Simulation summary

| crystal | space group | case | theory | remark | result | experimental value |
|---|---|---|---|---|---|---|
| monoclinic In<sub>2</sub>Ga<sub>5</sub>P<sub>7</sub> | Cm | Hf<sub>In</sub> center (site 2 of 2), substitution level 1/4 | PBEsol | doubtful: it relaxed to a cell whose proportions differ from the given one's by over 8% | ΔE<sub>sub</sub> 0.3 eV | - |
| Ni2Si | P-62m | - | r²SCAN | - | ρ 7.538 g/cc; average distance from each atom to its closest neighbor 2.327 angstrom; lattice parameter a 6.403 angstrom; cell length c 2.708 angstrom; average nearest-neighbor distance around Ni (CN = 4) 2.356 angstrom | Ni2Si (Pnma): density 7.4 g/cm³ (300 K) |
| monoclinic Mg<sub>7</sub>In<sub>2</sub>Ga<sub>2</sub> | C2/m | (100) face, 6.8 Å thin film | rMS-RPBEl | doubtful: it includes the strain energy of another functional's geometry | surface energy σ 0.7 J/m2 | - |
| monoclinic TiTaO<sub>4</sub> | P2/c | (001) face, 10.0 Å thin film | MACE-MPA-0 (machine-learned potential) | - | surface energy σ 0.8 J/m2 | - |
| AgAuS | P21/m | P substituting for S, 1 in 12 | HSE06+D3(BJ) | - | calculated largest energy gap near the Fermi level 0.367 eV; calculated HOMO-LUMO energy gap ΔE<sub>HL</sub> 0.000 eV | - |
| monoclinic SbS<sub>2</sub> | C2/m | Bi<sub>Sb</sub> center (site 2 of 2), substitution level 1/12 | LDA | doubtful: it includes the strain energy of another functional's geometry | ΔE<sub>sub</sub> -0.2 eV | - |
| chalcopyrite CuGaTe2 | I-42d | Mn substituting for Ga, 1 in 10 | HSE06 | - | calculated largest energy gap near the Fermi level 1.093 eV; maximum site-projected spin moment 4.496 Bohr magnetons | undoped CuGaTe2 (chalcopyrite, I-42d): band gap 1.23 eV |
| V4Fe5Al | P4/mmm | - | PBEsol | - | lowest zone-center optical phonon frequency (negative if imaginary) 81.97 cm⁻¹ | - |
| monoclinic In<sub>2</sub>TiF<sub>6</sub> | C2/m | (010) face, 3.8 Å thin film | HSEsol | - | calculated minimum direct energy gap 3.755 eV | - |
| MnCu3Te4 | P-43m | neutral Mn vacancy, 32-atom cell, from the pure elements | PBEsol | - | E<sub>f</sub> 1.5 eV | - |
| tetragonal PtNiAl<sub>2</sub> | I-4m2 | - | LDA | - | DOS within ~0.4 eV of E<sub>F</sub> 0.268 states/eV per atom | - |
| cubic V<sub>3</sub>Ir | Fm-3m | (110) face, 8.4 Å thin film | GAM | - | WF 4.6 eV | - |
| monoclinic Hf<sub>2</sub>CoAu | P2<sub>1</sub>/m | (010) face, 6.2 Å thin film | HSEsol | doubtful: it includes the strain energy of another functional's geometry | surface energy σ 2.2 J/m2 | - |
| tetragonal Cu<sub>3</sub>AsS<sub>4</sub> | I-42m | N<sub>S</sub> center, substitution level 1/16 | HSE06 | - | DOS within ~0.4 eV of E<sub>F</sub> 0.252 states/eV per atom | - |
| wurtzite aluminum nitride | P6<sub>3</sub>mc | Pt<sub>Al</sub> center, substitution level 1/36 | DD-RSH-CAM | - | calculated HOMO-LUMO energy gap ΔE<sub>HL</sub> 3.264 eV; total spin moment m<sub>s</sub> of the cell 3 Bohr magnetons; maximum site-projected spin moment 1.499 Bohr magnetons | - |
| Sr5Ca | P4/mmm | - | vdW-DF2 | - | DOS within ~0.2 eV of E<sub>F</sub> 1.260 states/eV per atom | - |